At the r2SCAN with a full core hole level, an O atom (neighbours Zn at 2.02 Å (which has 4 O), In at 2.13 Å (5 O), In at 2.14 Å (6 O), In at 2.27 Å (6 O)) in amorphous InGaZnO4 (defect-free, quenched sample 2, 1 eV broadening, energy scale calibrated to ZnO's measured peak) (remark: not checked against measurements; a learned potential made the glass) shows a σ_peak (O K-edge absorption, 1st of 5 peaks) of 1.01 Mb, a maximum cross-section σ_max of O K-edge absorption peak 2 of 5 of 0.83 Mb, a maximum cross-section of the 3rd of 5 peaks in the O K-edge absorption spectrum of 0.97 Mb, an O K-edge NEXAFS peak height (absolute cross section, 4th of 5 peaks) of 0.41 Mb and an O K-edge NEXAFS peak height (absolute cross section, 5th of 5 peaks) of 0.35 Mb.

According to LAK with a full core hole on r2SCAN geometries, an O atom (of a hydroxyl; neighbours In at 2.20 Å (which has 5 O), In at 2.21 Å (6 O), In at 2.38 Å (6 O); H at 1.009 Å; 1.01 Å from the defect) at interstitial H (charge +1; as a hydroxyl; nearest metals In at 2.6 Å, In at 2.6 Å, In at 2.8 Å, In at 2.9 Å and In at 3.1 Å) in amorphous In-Ga-Zn-O (In:Ga:Zn = 3:1:1) (1 eV broadening applied, energy calibrant: measured ZnO peak) (remark: not checked against measurements; a learned potential made the glass) has a σ_peak (O K-edge absorption, 1st of 2 peaks) of 0.88 Mb and a maximum cross-section σ_max of O K-edge absorption peak 2 of 2 of 1.61 Mb.